DFT results

Within PBE+D3(BJ), In2BiGaO6 (R3) (remark: doubtful: it includes the strain energy of another functional's geometry) is found to have a heat of formation of -1.55 eV atom⁻¹.